DFT results

- glassy Ga₂O₃, O atom (bonded to 3 Ga; 2.31 Å from the defect) at an O vacancy (charge +2; the missing O was bonded to 3 Ga; nearest metals Ga at 2.3 Å, Ga at 2.3 Å, Ga at 2.5 Å, Ga at 3.1 Å and Ga at 3.1 Å): LAK on r²SCAN geometries (remark: such values missed their lab check; a learned potential made the glass) C_Q(¹⁷O) 6.51 MHz
- a-InGaZnO (In:Ga:Zn = 2:3:1), O atom (of a hydroxyl; neighbours Ga at 1.93 Å (which has 5 O), In at 2.14 Å (6 O); H at 0.977 Å; 0.98 Å from the defect) at interstitial H (charge -1; as a hydroxyl; nearest metals In at 2.6 Å, Ga at 2.6 Å, In at 2.7 Å, Ga at 2.8 Å and In at 2.8 Å): HSE06 on r²SCAN geometries (remark: such values missed their lab check; a learned potential made the glass; metals trap two of the electrons, and in HSE06 such forms are almost never as stable as charge +1; includes a lasting rearrangement of the glass) C_Q(¹⁷O) -6.03 MHz, asymmetry parameter of the nuclear quadrupole interaction 0.78
- a-InGaZnO (In:Ga:Zn = 3:2:1), O atom (neighbours Ga at 1.95 Å (which has 4 O), Zn at 2.09 Å (5 O), In at 2.20 Å (5 O), In at 2.23 Å (6 O); 2.53 Å from the defect) at an O vacancy holding one H (charge +1; as H on metal; the missing O was bonded to 1 In, 1 Ga and 1 Zn; nearest metals Ga at 1.8 Å, In at 2.1 Å, Zn at 2.3 Å, Ga at 3.1 Å and In at 3.7 Å): r2SCAN (remark: such values missed their lab check; a learned potential made the glass) C_Q(¹⁷O) 2.65 MHz, asymmetry parameter of the nuclear quadrupole interaction 0.57
- amorphous InGaO_x (In/Ga = 1/2), O atom (bonded to 2 In and 1 Ga at 1.80 to 2.22 Å), defect-free, quenched sample 7: HSE06 on r²SCAN geometries (remark: such values missed their lab check; a learned potential made the glass) C_Q(¹⁷O) 4.60 MHz
- amorphous In-Zn oxide (In:Zn = 5:1), O atom (bonded to 4 In at 2.15 to 2.34 Å), defect-free, quenched sample 4: r2SCAN (remark: such values missed their lab check; a learned potential made the glass) C_Q(¹⁷O) 1.89 MHz, asymmetry parameter of the nuclear quadrupole interaction 0.40
- amorphous InZnO_x (In/Zn = 2/1), O atom (bonded to 3 In and 1 Zn at 2.04 to 2.21 Å), defect-free, quenched sample 5: HSE06 on r²SCAN geometries (remark: such values missed their lab check; a learned potential made the glass) C_Q(¹⁷O) 1.34 MHz
- amorphous In-Ga-Zn oxide (In:Ga:Zn = 4:1:1), O atom (bonded to 3 In and 1 Ga; 2.53 Å from the defect) at an O vacancy holding one H (charge +1; as H on metal; the missing O was bonded to 2 In, 1 Ga and 1 Zn; nearest metals Ga at 1.6 Å, Zn at 2.1 Å, In at 2.4 Å, In at 2.5 Å and Ga at 3.2 Å): HSE06 on r²SCAN geometries (remark: such values missed their lab check; a learned potential made the glass) C_Q(¹⁷O) 2.11 MHz
- amorphous GaZnO_x (Ga/Zn = 5/1), O atom (bonded to 2 Ga and 1 Zn; 3.57 Å from the defect) at interstitial H (charge -1; as a hydroxyl; nearest metals Ga at 2.3 Å, Ga at 2.6 Å, Ga at 2.7 Å, Zn at 3.0 Å and Ga at 3.2 Å): r2SCAN (remark: such values missed their lab check; a learned potential made the glass; metals trap two of the electrons; includes a lasting rearrangement of the glass) C_Q(¹⁷O) 5.61 MHz, asymmetry parameter of the nuclear quadrupole interaction 0.39
- amorphous InGaO_x (In/Ga = 1/1), O atom (bonded to 2 In and 1 Ga; 3.26 Å from the defect) at an O vacancy holding one H (charge +1; as H on metal; the missing O was bonded to 2 In and 1 Ga; nearest metals Ga at 1.7 Å, In at 2.2 Å, In at 2.3 Å, In at 3.6 Å and In at 3.7 Å): r2SCAN (remark: such values missed their lab check; a learned potential made the glass) C_Q(¹⁷O) 3.70 MHz, asymmetry parameter of the nuclear quadrupole interaction 0.61
- a-InGaZnO (In:Ga:Zn = 2:2:1), O atom (bonded to 1 In and 2 Ga; 2.16 Å from the defect) at interstitial H (charge -1; as a hydroxyl; nearest metals In at 2.6 Å, Ga at 2.7 Å, In at 2.8 Å, Ga at 2.8 Å and In at 2.8 Å): HSE06 on r²SCAN geometries (remark: such values missed their lab check; a learned potential made the glass; metals trap two of the electrons, and in HSE06 such forms are almost never as stable as charge +1; includes a lasting rearrangement of the glass) C_Q(¹⁷O) -4.70 MHz
- glassy In₂O₃, O atom (bonded to 4 In at 2.14 to 2.21 Å), defect-free, quenched sample 7: HSE06 on r²SCAN geometries (remark: such values missed their lab check; a learned potential made the glass) C_Q(¹⁷O) 1.58 MHz
- amorphous GaZnO_x (Ga/Zn = 1/2), O atom (bonded to 1 Ga and 3 Zn at 1.88 to 2.15 Å) (the lower in coupling of 2 such), defect-free, quenched sample 3: r2SCAN (remark: such values missed their lab check; a learned potential made the glass) C_Q(¹⁷O) -2.66 MHz, asymmetry parameter of the nuclear quadrupole interaction 0.35
- a-InGaZnO (In:Ga:Zn = 5:1:6), O atom (bonded to 3 In and 1 Zn; 3.67 Å from the defect) at interstitial H (charge -1; as a hydroxyl; nearest metals Zn at 2.6 Å, In at 2.7 Å, Ga at 2.8 Å, Zn at 2.8 Å and In at 2.8 Å): r2SCAN (remark: such values missed their lab check; a learned potential made the glass; it may ionize in a larger cell; metals trap two of the electrons, and in HSE06 such forms are almost never as stable as charge +1) C_Q(¹⁷O) 2.82 MHz, asymmetry parameter of the nuclear quadrupole interaction 0.68
- amorphous In-Ga-Zn oxide (In:Ga:Zn = 2:1:1), O atom (bonded to 2 In, 1 Ga and 1 Zn at 1.98 to 2.11 Å), defect-free, quenched sample 8: HSE06 on r²SCAN geometries (remark: such values missed their lab check; a learned potential made the glass) C_Q(¹⁷O) 1.96 MHz
- a-InGaZnO (In:Ga:Zn = 2:1:3), O atom (bonded to 1 In, 1 Ga and 1 Zn; 3.72 Å from the defect) at an O vacancy holding one H (charge -1; as H on metal; the missing O was bonded to 2 In and 1 Ga; nearest metals Ga at 2.0 Å, In at 2.4 Å, In at 2.4 Å, Zn at 3.1 Å and Ga at 3.1 Å): HSE06 on r²SCAN geometries (remark: such values missed their lab check; a learned potential made the glass; it may ionize in a larger cell; metals trap two of the electrons, and in HSE06 such forms are almost never as stable as charge +1; includes a lasting rearrangement of the glass) C_Q(¹⁷O) 4.85 MHz
- amorphous InGaO_x (In/Ga = 1/5), O atom (bonded to 2 In and 1 Ga at 1.79 to 2.17 Å), defect-free, quenched sample 8: HSE06 on r²SCAN geometries (remark: such values missed their lab check; a learned potential made the glass) C_Q(¹⁷O) 5.67 MHz
- amorphous GaZnO_x (Ga/Zn = 2/1), O atom (bonded to 3 Ga; 3.85 Å from the defect) at an O vacancy (charge +2; the missing O was bonded to 2 Ga and 1 Zn; nearest metals Zn at 1.7 Å, Ga at 2.2 Å, Ga at 2.6 Å, Ga at 3.1 Å and Zn at 3.1 Å): LAK on r²SCAN geometries (remark: such values missed their lab check; a learned potential made the glass; includes a lasting rearrangement of the glass) C_Q(¹⁷O) 5.43 MHz
- amorphous In-Zn oxide (In:Zn = 1:2), O atom (bonded to 1 In and 3 Zn; 2.61 Å from the defect) at interstitial H (charge +1; as a hydroxyl; nearest metals Zn at 2.4 Å, Zn at 2.5 Å, In at 2.7 Å, In at 2.7 Å and Zn at 3.0 Å): HSE06 on r²SCAN geometries (remark: such values missed their lab check; a learned potential made the glass) C_Q(¹⁷O) 3.46 MHz
- amorphous InZnO_x (In/Zn = 1/5), O atom (bonded to 5 Zn; to 4 Zn without the defect; 3.32 Å from the defect) at interstitial H (charge -1; as H on metal; nearest metals Zn at 1.6 Å, Zn at 1.8 Å, Zn at 2.2 Å, Zn at 3.3 Å and Zn at 3.3 Å): HSE06 on r²SCAN geometries (remark: such values missed their lab check; a learned potential made the glass; usually not the lowest form at this charge; includes a lasting rearrangement of the glass) C_Q(¹⁷O) 2.93 MHz
- a-InGaZnO (In:Ga:Zn = 1:2:1), O atom (bonded to 1 In and 2 Ga at 1.83 to 2.24 Å), defect-free, quenched sample 8: HSE06 on r²SCAN geometries (remark: such values missed their lab check; a learned potential made the glass) C_Q(¹⁷O) 5.67 MHz
- a-InGaZnO (In:Ga:Zn = 1:1:2), O atom (bonded to 1 In, 1 Ga and 1 Zn; 2.44 Å from the defect) at an O vacancy with one H 2.1 Å away (charge -1; as H on metal; the missing O was bonded to 2 Ga and 1 Zn; the metals nearest to the vacant site are Ga at 1.4 Å, Ga at 1.4 Å, Zn at 2.1 Å, In at 3.1 Å and Zn at 3.1 Å): r2SCAN (remark: such values missed their lab check; a learned potential made the glass; metals trap two of the electrons, and in HSE06 such forms are almost never as stable as charge +1) C_Q(¹⁷O) 5.19 MHz, asymmetry parameter of the nuclear quadrupole interaction 0.51
- amorphous GaZnO_x (Ga/Zn = 1/5), O atom (bonded to 4 Zn; 3.21 Å from the defect) at an O vacancy (charge 0; the missing O was bonded to 5 Zn; nearest metals Zn at 1.9 Å, Zn at 2.0 Å, Zn at 2.1 Å, Zn at 2.4 Å and Zn at 2.6 Å): r2SCAN (remark: such values missed their lab check; a learned potential made the glass) C_Q(¹⁷O) 3.07 MHz, asymmetry parameter of the nuclear quadrupole interaction 0.24
- a-InGaZnO (In:Ga:Zn = 1:3:6), O atom (bonded to 1 In and 3 Zn; 3.12 Å from the defect) at an O vacancy with one H 4.2 Å away (charge -1; as H on metal; the missing O was bonded to 1 Ga and 3 Zn; the metals nearest to the vacant site are Zn at 1.4 Å, Zn at 1.4 Å, Zn at 1.6 Å, Zn at 3.4 Å and Zn at 3.4 Å): LAK on r²SCAN geometries (remark: such values missed their lab check; a learned potential made the glass; metals trap two of the electrons, and in HSE06 such forms are almost never as stable as charge +1) C_Q(¹⁷O) 2.11 MHz
- amorphous In-Ga oxide (In:Ga = 2:1), O atom (bonded to 3 In; 3.88 Å from the defect) at interstitial H (charge +1; as a hydroxyl; nearest metals In at 2.5 Å, In at 2.5 Å, In at 2.6 Å, In at 2.9 Å and Ga at 3.0 Å): r2SCAN (remark: such values missed their lab check; a learned potential made the glass) C_Q(¹⁷O) 4.41 MHz, asymmetry parameter of the nuclear quadrupole interaction 0.58
- a-InGaZnO (In:Ga:Zn = 1:4:1), O atom (bonded to 2 In and 2 Ga; 3.51 Å from the defect) at interstitial H (charge +1; as a hydroxyl; nearest metals Zn at 2.4 Å, In at 2.7 Å, In at 2.8 Å, Zn at 2.9 Å and Ga at 3.2 Å): LAK on r²SCAN geometries (remark: such values missed their lab check; a learned potential made the glass) C_Q(¹⁷O) 1.48 MHz
- amorphous GaZnO_x (Ga/Zn = 1/1), O atom (bonded to 1 Ga and 3 Zn; 2.42 Å from the defect) at interstitial H (charge -1; as H on metal; nearest metals Zn at 1.7 Å, Ga at 1.8 Å, Zn at 2.6 Å, Ga at 2.7 Å and Zn at 2.7 Å): LAK on r²SCAN geometries (remark: such values missed their lab check; a learned potential made the glass; usually not the lowest form at this charge) C_Q(¹⁷O) -3.50 MHz
- a-InGaZnO (In:Ga:Zn = 4:2:3), O atom (neighbours Ga at 1.83 Å (which has 4 O), Zn at 2.00 Å (4 O), In at 2.11 Å (5 O); 2.72 Å from the defect) at an O vacancy (charge 0; the missing O was bonded to 2 In and 2 Zn; nearest metals Zn at 1.8 Å, In at 1.9 Å, Zn at 2.1 Å, In at 2.4 Å and Ga at 3.4 Å): LAK on r²SCAN geometries (remark: such values missed their lab check; a learned potential made the glass) C_Q(¹⁷O) 2.98 MHz, asymmetry parameter of the nuclear quadrupole interaction 0.33
- a-InGaZnO (In:Ga:Zn = 1:3:2), O atom (bonded to 1 In, 1 Ga and 2 Zn; 2.64 Å from the defect) at an O vacancy (charge +2; the missing O was bonded to 1 In, 2 Ga and 1 Zn; nearest metals In at 2.0 Å, Ga at 2.3 Å, Zn at 2.4 Å, Ga at 2.4 Å and In at 2.7 Å): LAK on r²SCAN geometries (remark: such values missed their lab check; a learned potential made the glass; includes a lasting rearrangement of the glass) C_Q(¹⁷O) 2.63 MHz
- amorphous InZnO_x (In/Zn = 1/3), O atom (bonded to 3 Zn; to 4 Zn without the defect; 1.91 Å from the defect) at interstitial H (charge +1; as a hydroxyl; nearest metals Zn at 2.4 Å, Zn at 2.4 Å, Zn at 2.6 Å, In at 2.6 Å and In at 2.9 Å): HSE06 on r²SCAN geometries (remark: such values missed their lab check; a learned potential made the glass; the sign means little, as η is near 1) C_Q(¹⁷O) 1.39 MHz
- amorphous In-Zn oxide (In:Zn = 1:1), O atom (bonded to 1 In and 3 Zn; 2.77 Å from the defect) at an O vacancy (charge 0; the missing O was bonded to 1 In and 2 Zn; nearest metals In at 1.2 Å, Zn at 1.8 Å, Zn at 1.8 Å, In at 3.4 Å and Zn at 3.5 Å): HSE06 on r²SCAN geometries (remark: such values missed their lab check; a learned potential made the glass) C_Q(¹⁷O) 1.46 MHz